Compound	Case	Functional	Remark	Result
amorphous 1:2:1 indium-gallium-zinc oxide	O atom (bonded to 2 In and 1 Ga; 2.65 Å from the defect) at an O vacancy holding one H (charge +1; as H on metal; the missing O was bonded to 3 Ga; nearest metals Ga at 1.9 Å, Ga at 2.3 Å, Ga at 2.3 Å, Zn at 2.5 Å and Ga at 3.4 Å)	DFT-r2SCAN	such values missed their lab check; a learned potential made the glass	¹⁷O quadrupole coupling constant (C_Q) 5.34 MHz; asymmetry η_Q of the quadrupole coupling tensor 0.63
indium zinc oxide (amorphous, 1 In per 5 Zn)	O atom (bonded to 4 Zn at 1.92 to 2.12 Å) (the higher in coupling of 2 such), defect-free, melt-quenched sample 1	LAK on r2SCAN geometries	such values missed their lab check; a learned potential made the glass	¹⁷O quadrupole coupling constant (C_Q) 2.89 MHz
amorphous 3:1:1 indium-gallium-zinc oxide	O atom (bonded to 3 In and 1 Zn; 3.09 Å from the defect) at an O vacancy holding two H (charge +2; as one H on metal and a hydroxyl; the missing O was bonded to 2 In and 2 Zn; nearest metals In at 2.0 Å, Zn at 2.2 Å, In at 2.4 Å, Zn at 2.7 Å and Zn at 3.1 Å)	LAK on r2SCAN geometries	such values missed their lab check; a learned potential made the glass	¹⁷O quadrupole coupling constant (C_Q) 3.03 MHz
InGaZnO4 (amorphous, quench rate = 3 K/ps)	O atom (bonded to 2 In, 1 Ga and 1 Zn; 2.93 Å from the defect) at an O vacancy holding one H (charge -1; as H on metal; the missing O was bonded to 2 In and 1 Ga; nearest metals Ga at 1.7 Å, In at 1.8 Å, In at 2.2 Å, Ga at 3.3 Å and Zn at 3.5 Å)	LAK on r2SCAN geometries	such values missed their lab check; a learned potential made the glass; it may ionize in a larger cell; metals trap two of the electrons, and in HSE06 such forms are almost never as stable as charge +1	¹⁷O quadrupole coupling constant (C_Q) -2.24 MHz
amorphous Ga-Zn oxide (Ga:Zn = 1:2)	O atom (bonded to 1 Ga and 2 Zn; 2.85 Å from the defect) at an O vacancy holding two H (charge +2; as one H on metal and a hydroxyl; the missing O was bonded to 2 Ga and 1 Zn; nearest metals Ga at 1.8 Å, Ga at 1.9 Å, Zn at 2.3 Å, Zn at 2.7 Å and Zn at 3.6 Å)	LAK on r2SCAN geometries	such values missed their lab check; a learned potential made the glass	¹⁷O quadrupole coupling constant (C_Q) 5.39 MHz
amorphous 4:2:3 indium-gallium-zinc oxide	O atom (of a hydroxyl; neighbours Ga at 2.11 Å (which has 6 O), In at 2.18 Å (6 O), In at 2.51 Å (6 O); H at 1.008 Å; 1.01 Å from the defect) at interstitial H (charge +1; as a hydroxyl; nearest metals Ga at 2.5 Å, In at 2.5 Å, In at 2.6 Å, Ga at 2.7 Å and In at 2.8 Å)	LAK on r2SCAN geometries	such values missed their lab check; a learned potential made the glass	¹⁷O quadrupole coupling constant (C_Q) -3.72 MHz; asymmetry η_Q of the quadrupole coupling tensor 0.64
amorphous 1:3:2 indium-gallium-zinc oxide	O atom (bonded to 2 Ga and 1 Zn at 1.82 to 2.04 Å), defect-free, melt-quenched sample 2	HSE06 on r2SCAN geometries	such values missed their lab check; a learned potential made the glass	¹⁷O quadrupole coupling constant (C_Q) 6.15 MHz
gallium zinc oxide (amorphous, 2 Ga per 1 Zn)	O atom (bonded to 3 Ga at 1.83 to 1.98 Å) (the higher in coupling of 2 such), defect-free, melt-quenched sample 2	HSE06 on r2SCAN geometries	such values missed their lab check; a learned potential made the glass	¹⁷O quadrupole coupling constant (C_Q) 6.02 MHz
amorphous 2:2:1 indium-gallium-zinc oxide	O atom (bonded to 1 In, 1 Ga and 1 Zn at 1.82 to 2.13 Å), defect-free, melt-quenched sample 2	DFT-r2SCAN	such values missed their lab check; a learned potential made the glass	¹⁷O quadrupole coupling constant (C_Q) 5.33 MHz; asymmetry η_Q of the quadrupole coupling tensor 0.09
amorphous Ga2O3	O atom (bonded to 3 Ga; 2.67 Å from the defect) at an O vacancy (charge 0; the missing O was bonded to 3 Ga; nearest metals Ga at 1.3 Å, Ga at 1.8 Å, Ga at 1.9 Å, Ga at 3.2 Å and Ga at 3.4 Å)	DFT-r2SCAN	such values missed their lab check; a learned potential made the glass; includes a lasting rearrangement of the glass	¹⁷O quadrupole coupling constant (C_Q) 6.23 MHz; asymmetry η_Q of the quadrupole coupling tensor 0.37
a-In2O3	O atom (bonded to 3 In; 2.59 Å from the defect) at interstitial H (charge -1; as a hydroxyl; nearest metals In at 2.6 Å, In at 2.7 Å, In at 2.7 Å, In at 2.8 Å and In at 2.9 Å)	HSE06 on r2SCAN geometries	such values missed their lab check; a learned potential made the glass; it may ionize in a larger cell; metals trap two of the electrons, and in HSE06 such forms are almost never as stable as charge +1	¹⁷O quadrupole coupling constant (C_Q) 5.09 MHz
amorphous 10:1:1 indium-gallium-zinc oxide	O atom (bonded to 4 In at 2.15 to 2.33 Å), defect-free, melt-quenched sample 4	r2SCAN with semicore states	such values missed their lab check; a learned potential made the glass	¹⁷O quadrupole coupling constant (C_Q) -2.18 MHz
amorphous In-Ga-Zn oxide (In:Ga:Zn = 3:1:2)	O atom (bonded to 4 Zn; 3.54 Å from the defect) at an O vacancy (charge +2; the missing O was bonded to 2 In and 2 Zn; nearest metals Zn at 1.9 Å, In at 2.2 Å, In at 2.3 Å, Zn at 2.5 Å and In at 3.6 Å)	LAK on r2SCAN geometries	such values missed their lab check; a learned potential made the glass	¹⁷O quadrupole coupling constant (C_Q) -3.05 MHz
amorphous 2:1:2 indium-gallium-zinc oxide	O atom (bonded to 3 In; 3.59 Å from the defect) at an O vacancy holding one H (charge +1; as H on metal; the missing O was bonded to 1 In, 1 Ga and 1 Zn; nearest metals Ga at 1.6 Å, Zn at 2.0 Å, In at 2.4 Å, Zn at 3.5 Å and Zn at 3.7 Å)	HSE06 on r2SCAN geometries	such values missed their lab check; a learned potential made the glass	¹⁷O quadrupole coupling constant (C_Q) 3.51 MHz
amorphous 2:1:1 indium-gallium-zinc oxide	O atom (bonded to 2 In, 1 Ga and 1 Zn; 3.89 Å from the defect) at an O vacancy holding two H (charge +2; as one H on metal and a hydroxyl; the missing O was bonded to 1 In, 1 Ga and 2 Zn; nearest metals In at 1.8 Å, Zn at 2.0 Å, Zn at 2.2 Å, Ga at 2.4 Å and Zn at 3.6 Å)	HSE06 on r2SCAN geometries	such values missed their lab check; a learned potential made the glass	¹⁷O quadrupole coupling constant (C_Q) 0.67 MHz
amorphous 1:1:2 indium-gallium-zinc oxide	O atom (bonded to 2 In and 1 Zn; 3.59 Å from the defect) at interstitial H (charge +1; as a hydroxyl; nearest metals Zn at 2.3 Å, In at 2.6 Å, In at 2.8 Å, Ga at 2.8 Å and Zn at 3.3 Å)	LAK on r2SCAN geometries	such values missed their lab check; a learned potential made the glass	¹⁷O quadrupole coupling constant (C_Q) 5.31 MHz
amorphous In-Ga-Zn oxide (In:Ga:Zn = 2:1:3)	O atom (bonded to 1 In and 3 Zn; 3.69 Å from the defect) at interstitial H (charge +1; as a hydroxyl; nearest metals Zn at 2.3 Å, Zn at 2.3 Å, Zn at 2.7 Å, Zn at 2.7 Å and Ga at 2.8 Å)	DFT-r2SCAN	such values missed their lab check; a learned potential made the glass	¹⁷O quadrupole coupling constant (C_Q) 4.75 MHz; asymmetry η_Q of the quadrupole coupling tensor 0.42
indium zinc oxide (amorphous, 2 In per 1 Zn)	O atom (bonded to 3 In; 1.87 Å from the defect) at interstitial H (charge -1; as a hydroxyl; nearest metals Zn at 2.5 Å, Zn at 2.6 Å, In at 2.6 Å, In at 2.6 Å and In at 2.8 Å)	LAK on r2SCAN geometries	such values missed their lab check; a learned potential made the glass; it may ionize in a larger cell; metals trap two of the electrons, and in HSE06 such forms are almost never as stable as charge +1; includes a lasting rearrangement of the glass	¹⁷O quadrupole coupling constant (C_Q) 3.44 MHz
amorphous 1:1:4 indium-gallium-zinc oxide	O atom (bonded to 1 Ga and 2 Zn; 3.66 Å from the defect) at an O vacancy holding one H (charge +1; as H on metal; the missing O was bonded to 1 Ga and 2 Zn; nearest metals Zn at 1.9 Å, Ga at 1.9 Å, Zn at 2.3 Å, Zn at 3.5 Å and In at 3.6 Å)	LAK on r2SCAN geometries	such values missed their lab check; a learned potential made the glass	¹⁷O quadrupole coupling constant (C_Q) 3.63 MHz
indium zinc oxide (amorphous, 1 In per 1 Zn)	O atom (bonded to 3 In and 1 Zn; 3.30 Å from the defect) at an O vacancy (charge 0; the missing O was bonded to 2 In and 1 Zn; nearest metals Zn at 1.7 Å, In at 1.7 Å, In at 2.1 Å, In at 3.2 Å and In at 3.4 Å)	LAK on r2SCAN geometries	such values missed their lab check; a learned potential made the glass	¹⁷O quadrupole coupling constant (C_Q) 1.46 MHz
indium gallium oxide (amorphous, 1 In per 1 Ga)	O atom (neighbours Ga at 1.97 Å (which has 5 O), In at 2.13 Å (6 O), In at 2.19 Å (6 O); 2.42 Å from the defect) at interstitial H (charge -1; as H on metal; nearest metals Ga at 1.6 Å, Ga at 2.0 Å, Ga at 2.8 Å, In at 3.2 Å and In at 3.2 Å)	DFT-r2SCAN	such values missed their lab check; a learned potential made the glass; usually not the lowest form at this charge	¹⁷O quadrupole coupling constant (C_Q) 3.57 MHz; asymmetry η_Q of the quadrupole coupling tensor 0.28
indium zinc oxide (amorphous, 1 In per 2 Zn)	O atom (bonded to 2 In and 2 Zn; 3.02 Å from the defect) at interstitial H (charge -1; as a hydroxyl; nearest metals Zn at 2.4 Å, Zn at 2.5 Å, In at 2.6 Å, In at 2.6 Å and In at 2.8 Å)	HSE06 on r2SCAN geometries	such values missed their lab check; a learned potential made the glass; it may ionize in a larger cell; metals trap two of the electrons, and in HSE06 such forms are almost never as stable as charge +1; includes a lasting rearrangement of the glass	¹⁷O quadrupole coupling constant (C_Q) 6.74 MHz
amorphous 5:1:6 indium-gallium-zinc oxide	O atom (bonded to 3 In and 1 Zn; 3.46 Å from the defect) at an O vacancy holding two H (charge +2; as one H on metal and a hydroxyl; the missing O was bonded to 1 In, 1 Ga and 1 Zn; nearest metals Zn at 1.7 Å, Ga at 2.0 Å, In at 2.8 Å, Zn at 3.3 Å and Zn at 3.3 Å)	HSE06 on r2SCAN geometries	such values missed their lab check; a learned potential made the glass; the sign means little, as η is near 1	¹⁷O quadrupole coupling constant (C_Q) 2.14 MHz
indium zinc oxide (amorphous, 5 In per 1 Zn)	O atom (bonded to 3 In; 3.70 Å from the defect) at an O vacancy (charge 0; the missing O was bonded to 3 In and 1 Zn; nearest metals In at 1.8 Å, Zn at 2.4 Å, In at 2.6 Å, In at 2.7 Å and In at 3.0 Å)	LAK on r2SCAN geometries	such values missed their lab check; a learned potential made the glass; it may ionize in a larger cell	¹⁷O quadrupole coupling constant (C_Q) 5.17 MHz